compound; symmetry; case; functional; HSE06 lattice thermal conductivity κ_lat in the c direction at 300 K from the phonon Boltzmann equation [W m-1 K-1]
Ag2ZnSiTe4; I-4; temperature: 300; HSE06 hybrid DFT; 1.38
BaGa2Se4; Cccm; temperature: 300; HSE06 hybrid DFT; 1.18
As2CaMgSr; Cmc21; temperature: 300; HSE06 hybrid DFT; 2.60
B4MoY; Pbam; temperature: 300; HSE06 hybrid DFT; 54.51
Ca2BiScO6; P21/c; temperature: 300; HSE06 hybrid DFT; 4.31
Sr2OsH6; Fm-3m; temperature: 300; HSE06 hybrid DFT; 12.74
TlTiSbO6; P312; temperature: 300; HSE06 hybrid DFT; 4.95
CdO6Pt3; Cmmm; temperature: 300; HSE06 hybrid DFT; 57.28